Computed values

Crystal & Case & Theory & Remark & A$_{iso}$(⁷⁵As) [MHz] & ⁷⁵As anisotropic hyperfine constant b (A∥ = a + 2b) [MHz] \\
\hline
GaAs (gallium arsenide) & Ga$_\text{As}$-Ga$_\text{As}$ associate, charge -1, spin 1/2, about C1 symmetry, nucleus: As with 4 Ga at 2.45 to 2.47 Å, 3.99 Å from the atom with the most spin & r2SCAN on HSE06 geometries & sensitive to the k-mesh; rough, as it's sensitive to the k-mesh; the isotropic part lacks core polarization; in a test radical the isotropic part was over 25% off the all-electron value & 29.1 & 16.5 \\